Computed values

Ni2PtS6 (C2/m), at 600 K; r2SCAN+rVV10; phononic part of the thermal conductivity: 23 W/(m·K); phonon thermal conductivity of the isotopically pure crystal: 23 W/(m·K); κ_L at 100 nm grain size: 13 W/(m·K); lattice contribution to the thermal diffusivity: 10 mm²/s; isochoric heat capacity per unit volume: 2.22 MJ/(m³ K); anharmonic phonon line width in % of frequency (heat-capacity-weighted average): 0.74
Sr2FeRhO6 (R-3); r2SCAN+U; Fe magnetic moment: 3.91 μB; Rh magnetic moment: 1.03 μB; O magnetic moment: 0.24 μB